First-principles data

| compound | space group | system | functional | remark | calculated HOMO-LUMO gap [eV] |
|---|---|---|---|---|---|
| In2Ga4P5As | P3m1 | Pb substituting for Ga (site 2 of 4), 6.25% Pb | PBEsol+D3(BJ) | doubtful: the moment doesn't fit the electron count, so bands are partly filled on this k-mesh | 0.000 |